mBEEF predicts that Pt$_4$NiAu intermetallic (P4/mmm, no. 123) (remark: doubtful: it includes the strain energy of another functional's geometry) has an E$_{form}$ of -0.02 eV per atom.
r2SCAN meta-GGA gives alpha-quartz GeO$_2$ an E$_{form}$ of -1.78 eV per atom. Experiment gives it a formation enthalpy of -555 kJ/mol (β, trigonal).
HSE06 hybrid DFT gives Cd$_2$ZnS$_2$Te (Cm, no. 8) an E$_{form}$ of -0.72 eV per atom.
HSE06 hybrid DFT gives the potassium copper iridium hydride K$_2$CuIrH$_6$ (P$\bar{3}$m1, no. 164) an E$_{form}$ of -0.38 eV per atom.
r2SCAN+D3(BJ)-ATM predicts that the strontium zinc antimonide Sr$_2$ZnSb$_2$ (Cmc2$_1$, no. 36) has an E$_{form}$ of -1.00 eV per atom.
HSE06 hybrid DFT gives Ba$_2$Cu$_3$Se$_2$O$_2$ (I4/mmm, no. 139) (remark: doubtful: it includes the strain energy of another functional's geometry) an E$_{form}$ of -1.36 eV per atom.
DFT (PBEsol) gives Sc$_4$IrCoNi$_2$ intermetallic (R$\bar{3}$m, no. 166) an E$_{form}$ of -0.60 eV per atom.
rev-vdW-DF2 gives Sr$_4$CaCdPNBi$_2$ (P4mm, no. 99) (remark: doubtful: it includes the strain energy of another functional's geometry) an E$_{form}$ of -0.85 eV per atom.